Calculated properties

1. β-Si3N4(0001) with mixed NH2 (6.0 per nm²) and NH (6.0 per nm²) termination, reaction N-SiH2(NEt2)* + NH3 → N-SiH2(NH2)* + HNEt2 (co-reactant's ligand exchange; following N-H* + SiH2(NEt2)2 → N-SiH2(NEt2)* + HNEt2; the grafted Si is bonded to one NH of the surface), periodic surface cell, 1.50 nm²: transition-state theory on r2SCAN+rVV10 (remark: this method missed its lab check on barriers) log10 of the surface reaction rate constant in s⁻¹, starting from the adsorbed state, at 300 °C 0.4, log10 of the surface reaction rate constant in s⁻¹, starting from the adsorbed state, at 400 °C 2.1
2. Al(CH3)I* → AlI* + CH3* on Al/Sc-terminated Al3Sc(111): rev-vdW-DF2 dTS(Al-C), breaking bond 2.63 Å, imaginary frequency of the transition state (magnitude, rigid slab) 106 cm-1, q_ads(TS), net Bader charge -1.03 e, ΔE_ZPE‡ for the forward reaction -0.03 eV
3. gas-phase reaction CF2CO → CF2 + CO: rev-vdW-DF2//PBE0-D3(BJ) (remark: not checked against measurements) reaction enthalpy at 298 K 54.1 kJ mol⁻¹
4. surface reaction CH2CHCO_ads → CHCHCO_ads + H_ads on single-crystal Rh(111): optB88-vdW//rev-vdW-DF2 (remark: the same calculation in rev-vdW-DF2 missed its lab check) reaction barrier measured from the adsorbed reactant 0.65 eV